Computed values

At the DFT (PBEsol) level, GaLa2Si2 in Immm, #71 shows a volume of 23 Å³ per atom.
At the DFT (r2SCAN) level, Mo4Nb2TaTi in R-3m, #166 shows a density of states within about 0.2 eV of the Fermi level of 0.936 states/eV per atom.
At the DFT (PBEsol) level, Au3AgCa4P4 in Imm2, #44 shows a density of states within about 0.4 eV of the Fermi level of 0.219 states/eV per atom, a highest zone-centre vibration of the computed cell of 329.7 cm⁻¹ and an energy of mixing from CaAuP and CaAgP in the P63/mmc structure of 2.431 meV/atom.
According to r2SCAN+rVV10+SOC, AsSb3Se2Te4 in R3m (remark: doubtful: it includes the strain energy of another functional's geometry) has a formation energy of -0.1 eV per atom.